First-principles data

Formula  Symmetry  Case  Theory  Remark  Result  lab value
Zr3SiGe2N8  C2  -  PET-OMat-S+D3(BJ) (machine-learned potential)  doubtful: the cell and its end members may not have kept one structure  energy of mixing from Zr3Ge3N8 and Zr3Si3N8 in the C2 structure 33.69 meV/atom  -
α-wolfram(110) surface  -  13.4 Å slab  PBEsol  -  surface energy 3.54 J/m²  W (Im-3m): mean surface energy 2.9 J/m² (crystal-vapour)
Nb2TaN3  No. 187  neutral N interstitial (N_i), 24-atom cell, chemical potentials of the pure elements  AM05  doubtful: it includes the strain energy of another functional's geometry  defect formation energy 4.41 eV  -
C54 TiGe2  Fddd  (100) surface, 5.0 Å film  PBEsol  -  surface energy 1.65 J/m²  -
GaIn5SbAs5  No. 8  -  r2SCANh  doubtful: it includes the strain energy of another functional's geometry  energy of mixing from In5GaAs6 and In5GaSb6 in the Cm structure 11.93 meV/atom  -
AlGaAsP(010) surface  No. 8  11.8 Å slab  r2SCAN  -  surface energy 0.87 J/m²  -
GaIn3Te2Se2  No. 156  Bi incorporated on the Te sublattice (Bi_Te) (site 1 of 2), 1/8 substitution  r2SCAN+D3(BJ)  -  lattice constant a 4.080 Å; lattice constant c 17.39 Å; mean distance from the doped site to its 3 nearest neighbours 2.905 Å; change in volume per atom -0.362 %  -
NiRuGeSi  No. 4  neutral Si on the Ge site (Si_Ge), 32-atom cell, chemical potentials of the pure elements  PET-OMAD-S (machine-learned potential)  -  defect formation energy -0.66 eV  -
1T-HfS2  P-3m1  sheet, 1 layer  PBEsol  -  electron affinity 5.24 eV  -
ε-diindium trisulfide(0001) surface  -  5.8 Å slab  HSE06@PBE  -  electron affinity 4.10 eV  -
TiSSe  -  Fe incorporated on the Ti sublattice (Fe_Ti) in a sheet, 14.3% Fe substitution  LDA  -  net spin moment of the cell 2 μB; largest spin moment on one atom 1.367 μB  -
orthorhombic diantimony triselenide  -  two-dimensional (2D) nanosheet, number of layers: 2  PBEsol+D3(BJ)  -  electron affinity 4.37 eV  Sb2Se3 (Pnma): electron affinity 4.15 eV
B2SbAs  R3m  -  r2SCAN  -  lattice constant a 3.560 Å; lattice constant c 34.87 Å  -
GeSc2Se2Te2  No. 44  -  PBEsol  -  energy of formation -0.99 eV per atom  -
GaInSe2  No. 187  neutral F interstitial (F_i), 32 atoms per supercell  PBE+D3(BJ)  -  largest shift of a host atom 0.087 Å  -
YSi2NbO8  No. 119  -  PBE  -  lattice constant a 6.734 Å; lattice constant c 5.987 Å  -
Al3Mg  No. 65  neutral Al on the Mg site (Al_Mg), 32-atom supercell, Mg-rich conditions  LDA  doubtful: it includes the strain energy of another functional's geometry  defect formation energy 0.02 eV  -
SnGe2STe2  No. 8  -  r2SCAN  -  energy of formation -0.15 eV per atom  -
α-HAlO2(010) surface  -  7.1 Å slab  HSE06@PBE  -  calculated smallest direct gap 5.697 eV  -
AlIn5P6  No. 115  O incorporated on the P sublattice (O_P) (site 2 of 3), 1/12 substitution  SevenNet-0 (machine-learned potential)  -  substitution energy -1.01 eV  -
HfCuRbN2  No. 115  -  PBE  -  lattice constant a 3.788 Å; lattice constant c 6.608 Å; density 6.228 g/cm³; mean distance to the nearest neighbour 2.306 Å; mean distance from Rb to its 6 nearest neighbours 3.098 Å  -
SnTi2S6  P-3m1  Bi substituting for S (site 1 of 3), 16.7% Bi  LDA  doubtful  net spin moment of the cell 0.167 μB; largest spin moment on one atom 0.141 μB  -
β-molybdenum digermanide(101) surface  -  15.5 Å slab  PBE  -  density of states within about 0.2 eV of the Fermi level 0.482 states/eV per atom  -
ZnHgO2(110) surface  No. 65  18.3 Å slab  PBE  doubtful: the gap is so narrow that the bands may be crossed or inverted  calculated band gap 0.02 eV  -
ZnCdMgS3  No. 156  Se incorporated on the S sublattice (Se_S) (next to 3 Cd and 3 Zn), 1/12 substitution  HSE06  -  calculated widest gap near the Fermi level 1.644 eV; calculated gap between filled and empty levels 1.644 eV  -
Ga2AlTiO6  No. 146  -  r2SCAN  -  largest spin moment on one atom 0.901 μB  -
fluorite-type cobalt disilicide  No. 225  neutral Si vacancy (V_Si), 48-atom supercell, Co-rich conditions  MACE-MPA-0 (machine-learned potential)  -  defect formation energy 1.40 eV  -
ditantalum pentoxide  No. 65  neutral Cu interstitial (Cu_i), biaxially strained by +1.5% in the (001) plane, supercell of 42 atoms, tantalum-rich  LDA  doubtful: it includes the strain energy of another functional's geometry  defect formation energy 1.68 eV  -
IrLaP(110) surface  No. 109  4.4 Å slab  r2SCAN+D3(BJ)-ATM  -  density of states within about 0.2 eV of the Fermi level 0.580 states/eV per atom  -
FeTeS(100) surface  No. 31  9.0 Å slab  revTPSS  doubtful: so small a gap may close between the k-points  calculated band gap 0.05 eV  -
Bi4Sb2STe8  No. 12  two-dimensional (2D) nanosheet, 1-layer  PBE  -  ionization potential 5.07 eV  -
ZrHfS4(100) surface  No. 119  5.1 Å slab  SCAN  -  ionization potential 6.53 eV  -